- β-mercuric sulfide: GGA-PBEsol average linear CTE at 300 K from full quasi-harmonic PBEsol calculations 3.2 ppm/K, degree of compensation of positive thermal expansion by NTE modes at T = 300 K, calculated with PBEsol 66 %; vs expt.: linear thermal expansion coefficient = 7.7 10⁻⁶/K (zincblende, 300 K)
- rhombohedral Zr3C2 [#167]: GGA-PBEsol average linear CTE at 300 K from full quasi-harmonic PBEsol calculations 5.8 ppm/K, degree of compensation of positive thermal expansion by NTE modes at T = 300 K, calculated with PBEsol 0.0 %
- TaTc [Pm-3m]: PBEsol, fully quasi-harmonic average linear CTE at 300 K from full quasi-harmonic PBEsol calculations 5.1 ppm/K
- Li2BaHgSb2 [P3m1]: GGA-PBEsol average linear CTE at 300 K from full quasi-harmonic PBEsol calculations 23.8 ppm/K, degree of compensation of positive thermal expansion by NTE modes at T = 300 K, calculated with PBEsol 0.0 %, adiabatic temperature rise per unit pressure at 300 K (PBEsol) 12.4 K/GPa